Simulation summary

* the second transition state in the aqueous cleavage of the Ge-Ge bond of GeH2-Ge on an edge of a ten-atom cage cut from germanium and capped with H, as on a (100) face (a cluster model of germanium) by water, 3 further explicit waters, in pure water, direct path with no adduct; at this point: H transfer: B3LYP-D4/C-PCM d(Ge–Ge) for the bond to the leaving group 4.217 Å, imaginary frequency magnitude 588 cm^-1